Computed values

Fr2AgAsBr6 (Fm-3m), Cs substituting for Fr, 1 in 8
functional: MS-PBEl
remark: doubtful: it includes the strain energy of another functional's geometry
energy of substitution: -0.14 eV

CsCl-type LiPb, Pb-site Ag, substitution level 1/16
functional: PBEsol
remark: doubtful
energy of substitution: 0.34 eV